Simulation summary

At the vdW-DF-C09 level, Ge₂SbGaTe₅ in P3m1 (+3% biaxial strain in (0001), no Poisson relaxation) (remark: doubtful) shows a DOS within ~0.2 eV of E_F of 0.244 states/eV per atom.
According to PBEsol, PdNi3Si4 in Pm (+1.2% uniaxial strain along [001]) has a DOS within ~0.2 eV of E_F of 0.273 states/eV per atom, an energy relative to the unstrained structure of 0.954 meV/atom and a σ (uniaxial, tension positive) of 1.910 GPa.
At the vdW-DF-cx level, NbKF₃ in Pm3̄m (P = 12 GPa) shows a DOS within ~0.2 eV of E_F of 0.973 states/eV per atom.
According to LDA, LaYTe6 in Amm2 (+1% biaxial strain in the (001) plane) (remark: doubtful) has a DOS within ~0.2 eV of E_F of 0.302 states/eV per atom.
At the PBE+D3(BJ) level, MoTiSe₂Te₂ in P6̄m2 (under biaxial strain of +1.6% in the (0001) plane) shows a DOS within ~0.2 eV of E_F of 0.415 states/eV per atom, an energy relative to the unstrained structure of 3.766 meV/atom and an average of the two in-plane principal stresses (tension taken as positive) of 2.023 GPa.
At the r2SCAN+rVV10 level, AlMg₃ in Pm3̄m shows a DOS within ~0.2 eV of E_F of 0.373 states/eV per atom, a Fermi-surface average of v_F of 10.49 10⁵ m/s, a G_Hill of 27.67 GPa, a Young's modulus (Voigt–Reuss–Hill average) of 69.74 GPa, a second-order elastic constant C11 of 77.84 GPa and a second-order elastic constant C12 of 33.85 GPa.
At the PBEsol level, FeNi in Pm3̄m shows a DOS within ~0.2 eV of E_F of 1.598 states/eV per atom, a Fermi-surface average of v_F of 2.603 10⁵ m/s, a DOS spin polarization near E_F of -79.15 % and a maximum atom-resolved spin moment of 2.727 μB. When Fe0.5Ni0.5 (alloy, Fm-3m) is measured, the ordered moment is 2.54 μB (single crystal, for Fe, 300 K, disordered, neutron scattering).
At the WC level, AlBiLa₂O₆ in P4/mmm shows a DOS within ~0.2 eV of E_F of 0.228 states/eV per atom.
According to r2SCAN, MnVTi in Imma has a DOS within ~0.2 eV of E_F of 0.551 states/eV per atom.
According to PBEsol, FeInNAs in P3m1 has a DOS within ~0.2 eV of E_F of 0.484 states/eV per atom.
At the PBE level, NiNa₅SO₂ in P4/mmm (+2% biaxial strain in (100), no Poisson relaxation) shows a DOS within ~0.2 eV of E_F of 0.613 states/eV per atom, a DOS spin polarization near E_F of -100 % and a maximum atom-resolved spin moment of 0.764 μB.
According to PBE+SOC, rhombohedral elemental antimony in R3̄m (under biaxial strain of -2% in the (0001) plane) (remark: doubtful) has a DOS within ~0.2 eV of E_F of 0.153 states/eV per atom.
According to PBE, Mo₄BCP₂ in P3̄m1 has a DOS within ~0.2 eV of E_F of 0.686 states/eV per atom.
According to PBEsol, Cu₃AgTi₄ in Amm2 (under biaxial strain of +2% in the (001) plane) has a DOS within ~0.2 eV of E_F of 0.604 states/eV per atom, an energy relative to the unstrained structure of 5.738 meV/atom and an average of the two in-plane principal stresses (tension taken as positive) of 3.365 GPa.
According to PBE+rVV10L, Fe2IrNi5 in I4/mmm (at 4 GPa) has a DOS within ~0.2 eV of E_F of 0.880 states/eV per atom, a DOS spin polarization near E_F of -35.25 % and a maximum atom-resolved spin moment of 2.865 μB.
At the PBEsol level, a 2D sheet of tantalum(IV) selenide (uniaxial strain ε_xx = +0.75%, x ∥ shortest lattice vector) shows a DOS within ~0.2 eV of E_F of 0.788 states/eV per atom, an energy relative to the unstrained structure of 0.544 meV/atom and a uniaxial membrane stress (negative in compression) of 0.671 N/m.
According to PBEsol, L12 Au₃Ni (uniaxially strained by +1.5% along [110]) (remark: doubtful) has a DOS within ~0.2 eV of E_F of 0.638 states/eV per atom and a Fermi-surface average of v_F of 4.916 10⁵ m/s.
At the LDA+SOC level, a 2D sheet of ReWS₂Se₂ shows a DOS within ~0.2 eV of E_F of 0.482 states/eV per atom.
According to revPBE, IrAgCdSn in P21 (-1.6% biaxial strain in the (100) plane) has a DOS within ~0.2 eV of E_F of 0.259 states/eV per atom.
At the LDA level, CdHgO2 in P4/mmm (+1.5% uniaxial strain along [100]) shows a DOS within ~0.2 eV of E_F of 0.162 states/eV per atom and a Fermi-surface average of v_F of 3.674 10⁵ m/s.
At the r2SCAN level, In₄Cu in I4/mmm (uniaxially strained by -3% along [100]) shows a DOS within ~0.2 eV of E_F of 0.406 states/eV per atom.
According to PBEsol, NaInO in P4/mmm (+1% biaxial strain in (001), no Poisson relaxation) has a DOS within ~0.2 eV of E_F of 0.223 states/eV per atom, an energy relative to the unstrained structure of 0.743 meV/atom and an average of the two in-plane principal stresses (tension taken as positive) of 0.924 GPa.
According to PW91, WTa in Cmmm (uniaxially strained by +1% along [010]) has a DOS within ~0.2 eV of E_F of 0.746 states/eV per atom and a Fermi-surface average of v_F of 6.403 10⁵ m/s.
According to PBEsol, HfTaTi₂Si₄ in Pmmm (+2% biaxial strain in (001), no Poisson relaxation) has a DOS within ~0.2 eV of E_F of 0.577 states/eV per atom, an energy relative to the unstrained structure of 10.67 meV/atom and an average of the two in-plane principal stresses (tension taken as positive) of 5.470 GPa.